Simulation summary

[r2SCAN+rVV10] manganese-doped Hf0.5Zr0.5O2, monoclinic P21/c polymorph, 9.38% cation-site substitution, 4.69% of O sites vacant as compensation, relaxed lattice parameters and positions (zero stress), one Zr15Hf14Mn3O61 SQS, no configurational averaging (remark: not checked against measurements): theoretical band gap (counting any defect levels) = 1.76 eV
[HSE06 on r2SCAN+rVV10 geometries] wurtzite GaN alloyed with Zn and Ti at 12.5% and 12.5% of the cation sites, respectively, relaxed lattice parameters and positions (zero stress), one Ga36Zn6Ti6N48 SQS, no configurational averaging (remark: this method missed its lab check): theoretical band gap (counting any defect levels) = 2.39 eV
[HSE06 on r2SCAN+rVV10 geometries] t-ZrO2:Sr (P42/nmc) with 3.12% Sr on the cation sublattice and 1.56% charge-compensating V_O on the O sublattice, +3% biaxial strain relative to the polar phase's (111) plane, lowest-energy orientation for this phase, one Zr31SrO63 SQS cell (remark: not checked against measurements; the tetragonal cell is distorted, and is tetragonal only on average): theoretical band gap (counting any defect levels) = 5.35 eV
[HSE06 on r2SCAN+rVV10 geometries] wurtzite Al0.67Sc0.33N containing 8.33 at.% yttrium relative to total cations, (0001)-oriented film at +2% biaxial strain, single Al28Sc16Y4N48 special quasirandom structure (remark: this method missed its lab check): theoretical band gap (counting any defect levels) = 3.92 eV
[LDA] bilayer of α-In2Se3-type Ga2Se3 (fourfold side up) on α-In2Se3-type Ga2Se3 (fourfold side down) in AbBcA BcAaB stacking, stacking notation starts at the bottom, capitals mark anions (remark: not checked against measurements): theoretical band gap = 0.80 eV
[r²SCAN] gadolinium-doped HfO2, monoclinic P21/c polymorph, 6.25% cation-site substitution, 1.56% of O sites vacant as compensation, +2% biaxial strain relative to the polar phase's (001) plane, lowest-energy orientation for this phase, one Hf30Gd2O63 SQS cell (remark: not checked against measurements; 4f levels left out): theoretical band gap (counting any defect levels) = 4.38 eV
[HSE06 on r2SCAN+rVV10 geometries] polar orthorhombic Hf0.5Zr0.5O2 (space group 29) with a cation-site Ce fraction of 6.25%, (001)-oriented film at +3% biaxial strain, single Hf15Zr15Ce2O64 special quasirandom structure (remark: not checked against measurements): theoretical band gap (counting any defect levels) = 3.80 eV
[HSE06 on r2SCAN+rVV10 geometries] wurtzite AlN alloyed with Zn and Ta at 25% and 12.5% of the cation sites, respectively, zero external stress, single Al30Zn12Ta6N48 SQS cell, concerted ferroelectric switching via layered hexagonal geometry: theoretical band gap (at the transition state) = 1.86 eV
[HSE06 on r2SCAN+rVV10 geometries] HfO2 (polar orthorhombic Pca2₁) doped with Dy on 6.25% of the cation sublattice and charge-balanced by vacancies on 1.56% of O sites, unstressed, a single quasi-random Hf30Dy2O63 supercell, uniform P reversal in which polar and spacer layers trade places (remark: another path to the same state is lower; 4f levels left out): theoretical band gap (at the transition state) = 5.10 eV
[GGA-PBEsol] zincblende GaN containing substitutional Mg (8.33 at.%, cation basis) and O (8.33 at.%, anion basis), relaxed lattice parameters and positions (zero stress), one Ga44Mg4N44O4 SQS, no configurational averaging (remark: the same calculation in HSE06 missed its lab check): theoretical band gap (counting any defect levels) = 1.62 eV
[r2SCAN+rVV10] HfO2 (polar orthorhombic Pca2₁) doped with Er on 12.5% of the cation sublattice and charge-balanced by vacancies on 3.12% of O sites, relaxed lattice parameters and positions (zero stress), one Hf28Er4O62 SQS, no configurational averaging (remark: not checked against measurements; 4f levels left out): theoretical band gap (counting any defect levels) = 4.27 eV
[HSE06 on r2SCAN+rVV10 geometries] sphalerite-type Al0.67Sc0.33N with B occupying 12.5% of the cation sublattice, relaxed lattice parameters and positions (zero stress), one Al26Sc16B6N48 SQS, no configurational averaging (remark: this method missed its lab check): theoretical band gap (counting any defect levels) = 2.91 eV
[r2SCAN+rVV10] monoclinic P21/c HfO2 co-doped with Sc (12.5%) and Ta (12.5%) on the cation sublattice, relaxed lattice parameters and positions (zero stress), one Hf24Sc4Ta4O64 SQS, no configurational averaging (remark: not checked against measurements): theoretical band gap (counting any defect levels) = 3.89 eV
[LDA] anion-doped polar o-ZrO2 with 6.25% of the anion sites occupied by N and 3.12% of the O sites vacant as charge compensation, relaxed lattice, Zr32O58N4 simulation cell (remark: not checked against measurements; the polar phase is strongly distorted; a more distorted form of the stress-free polar phase is lower): theoretical band gap (counting any defect levels) = 3.12 eV
[HSE06 on r2SCAN+rVV10 geometries] antipolar Pbca polymorph of ZrO2 containing 3.12% gallium in its cation sublattice and 1.56% fluorine in its anion sublattice, relaxed lattice parameters and positions (zero stress), one Zr31GaO63F SQS, no configurational averaging (remark: not checked against measurements): theoretical band gap (counting any defect levels) = 5.41 eV
[r2SCAN+rVV10] (Al, Gd)-codoped ZrO2 in the antipolar Pbca structure (3.12% and 3.12% cation substitution, respectively, with compensating vacancies at 1.56% of O sites), relaxed lattice parameters and positions (zero stress), one Zr30AlGdO63 SQS, no configurational averaging (remark: not checked against measurements; 4f levels left out): theoretical band gap (counting any defect levels) = 4.25 eV
[HSE06] wurtzite Al0.75Sc0.25N alloyed with Ca and Zr at 8.33% and 8.33% of the cation sites, respectively, relaxed lattice parameters and positions (zero stress), one Al28Sc12Zr4Ca4N48 SQS, no configurational averaging (remark: this method missed its lab check): theoretical band gap (counting any defect levels) = 3.20 eV
[HSE06 on r2SCAN+rVV10 geometries] t-HfO2:Mg (P42/nmc) with 3.12% Mg on the cation sublattice and 1.56% charge-compensating V_O on the O sublattice, -2% biaxial strain relative to the polar phase's (111) plane, lowest-energy orientation for this phase, one Hf31MgO63 SQS cell (remark: not checked against measurements; the tetragonal cell is distorted, and is tetragonal only on average): theoretical band gap (counting any defect levels) = 6.02 eV
[HSE06 on r2SCAN+rVV10 geometries] 3-layer WSe2 with AbA CaC AbA stacking, stacking notation starts at the bottom, capitals mark anions (remark: not checked against measurements): theoretical band gap = 1.77 eV
[GGA-PBEsol] wurtzite ZnO containing 16.7 at.% magnesium relative to total cations, relaxed lattice parameters and positions (zero stress), one Zn40Mg8O48 SQS, no configurational averaging (remark: the same calculation in HSE06 missed its lab check): theoretical band gap (counting any defect levels) = 1.11 eV
[HSE06] wurtzite GaN containing 16.7 at.% dysprosium relative to total cations, relaxed lattice parameters and positions (zero stress), one Ga40Dy8N48 SQS, no configurational averaging (remark: this method missed its lab check; 4f levels left out): theoretical band gap (counting any defect levels) = 3.10 eV
[HSE06 on r2SCAN+rVV10 geometries] polar orthorhombic HfO2 (space group 29) with a cation-site Te fraction of 12.5%, relaxed lattice parameters and positions (zero stress), one Hf28Te4O64 SQS, no configurational averaging (remark: not checked against measurements): theoretical band gap (counting any defect levels) = 4.56 eV
[HSE06 on r2SCAN+rVV10 geometries] stack of α-In2Se3 (fourfold side down), α-In2Se3 (fourfold side down) and α-In2Se3 (fourfold side up) (bottom to top) in AbBcA BcCaB CbAaC stacking, stacking notation starts at the bottom, capitals mark anions (remark: not checked against measurements): theoretical band gap = 0.17 eV
[DD-PBE0 on r2SCAN+rVV10 geometries] Si-doped rutile TiO2 (1 Si replacing Ti in 8 formula units), epitaxial (101) film fully strained on RuO2, P-1 phase (remark: not checked against measurements): theoretical band gap = 3.15 eV
[r2SCAN+rVV10] HfO2 (polar orthorhombic, Pca2_1) co-doped with La on 6.25% and Sc on 6.25% of cation sites, with charge-compensating vacancies on 3.12% of the O sublattice, relaxed lattice parameters and positions (zero stress), one Hf28La2Sc2O62 SQS, no configurational averaging (remark: not checked against measurements): theoretical band gap (counting any defect levels) = 3.94 eV
[HSE06 on r2SCAN+rVV10 geometries] polar orthorhombic Hf0.5Zr0.5O2 (space group 29) with a cation-site Te fraction of 3.12%, relaxed lattice parameters and positions (zero stress), one Zr16Hf15TeO64 SQS, no configurational averaging (remark: not checked against measurements): theoretical band gap (counting any defect levels) = 4.55 eV
[HSE06 on r2SCAN+rVV10 geometries] tetragonal (P42/nmc) ZrO2 with Si on 6.25% of the cation sites, stress-free, one quasi-random Zr30Si2O64 cell (remark: not checked against measurements): theoretical band gap (counting any defect levels) = 5.73 eV
[HSE06 on r2SCAN+rVV10 geometries] monoclinic P21/c ZrO2 co-doped with Gd (3.12%) and Nb (3.12%) on the cation sublattice, relaxed lattice parameters and positions (zero stress), one Zr30GdNbO64 SQS, no configurational averaging (remark: not checked against measurements; 4f levels left out): theoretical band gap (counting any defect levels) = 4.60 eV
[r²SCAN] ZrO2 in the polar orthorhombic Pca2_1 phase, (101) thin film under -2% biaxial strain (remark: not checked against measurements): theoretical band gap = 4.40 eV
[LDA] HfO2 in the polar orthorhombic Pca2_1 phase, (111) thin film under -3% biaxial strain (remark: not checked against measurements): theoretical band gap = 4.30 eV
[r2SCAN+rVV10] the 180° domain wall on (100) in polar orthorhombic (Pca21) Hf0.5Zr0.5O2, with the tetragonal pattern kept and the polar layers in register, cations ordered in planes that alternate along b (remark: not checked against measurements): theoretical band gap (of a single domain, on the supercell's k-mesh) = 4.58 eV, theoretical band gap (with the walls, on the supercell's k-mesh) = 4.46 eV, valence band edge relative to a single domain's = 0.04 eV, conduction band edge relative to a single domain's = -0.08 eV
[HSE06 on r2SCAN+rVV10 geometries] sphalerite-type GaN with Sb occupying 25% of the cation sublattice, relaxed lattice parameters and positions (zero stress), one Ga36Sb12N48 SQS, no configurational averaging (remark: this method missed its lab check): theoretical band gap (counting any defect levels) = 1.14 eV